Calculated properties

Compound & System & Theory & Remark & Result \\
\hline
α-cristobalite SiO2(101) with 4.9 single silanols per nm² & reaction O-HfI3* + H2O + H2O → O-HfI2(OH)* + HI + H2O (co-reactant's ligand exchange; following O-H* + HfI4 → O-HfI3* + HI; the grafted Hf is bonded to one O and one OH of the surface), 1.63 nm² cell & r2SCAN+rVV10 & this method missed its lab check on barriers; the saddle covers only part of the step; the saddle may be that of another motion & transition-state energy relative to the adsorbed state 1.02 eV; energy of the transition state above the separated reactants -0.83 eV; overall energy barrier including desorption (largest rise from any state to a later one) 1.90 eV \\
clean Si(001)-2×1 & reaction SiH3CH3(g) → SiH2CH3* + H* (dissociative adsorption) at neighbouring atoms of two dimers in one row (bare Si and bare Si), 2.36 nm² cell & rev-vdW-DF2//r2SCAN+rVV10 & r2SCAN+rVV10 missed its lab check on barriers; a state with two lone dangling bonds may have a lower, spin-polarized form & transition-state energy relative to the adsorbed state 0.47 eV; energy of the transition state above the separated reactants -0.08 eV; reverse barrier 1.71 eV; energetic span δE, max(E$_{j}$ − E$_{i}$) with state j after state i 0.47 eV \\